| compound | symmetry | system | theory | remark | electronic DOS in a window of about ±0.2 eV centered on the Fermi energy [states/eV per atom] |
|---|---|---|---|---|---|
| titanium molybdenum phosphide TiMoP2 | Imm2 | (010) slab, 4.9 Å film | DFT (LDA) | doubtful: the average over energy may be far from the value at the Fermi level itself, and can even change the other way | 0.796 |
| L10 NiCu | - | - | DFT (PBEsol) | doubtful | 1.096 |